DFT results

compound & space group & functional & B$_{0}$ [GPa] \\
\hline
Ba$_{6}$W$_{2}$ON$_{6}$ & R$\bar{3}$ & DFT (r2SCAN) & 56 \\